Calculated properties

compound, case, functional, remark, distance between the Al and Cl atoms that become bonded in the reaction [Å], Mayer bond order (MBO) of the Al–Cl bond created during the reaction
product complex of the gas-phase ligand exchange MoCp2Cl2 + Al(CH3)3 → Mo(CH3)Cp2Cl + Al(CH3)2Cl, S = 0, ωB97X-D3(BJ), spin-contaminated, 2.19, 0.91
encounter complex for gas-phase conversion of ZrH3Cl and AlH3 into ZrH4 and AlH2Cl by ligand exchange, S = 0, ωB97X-D3(BJ), -, 4.40, 0.00
encounter complex for gas-phase conversion of RhHCl2 and AlH3 into RhH2Cl and AlH2Cl by ligand exchange, spin multiplicity 3, ωB97X-D3(BJ), -, 3.63, 0.00
post-reaction complex of the ligand exchange WH3(O)Cl + AlH3 → WH4(O) + AlH2Cl in the gas phase, S = 0, ωB97X-D3(BJ), -, 2.09, 1.19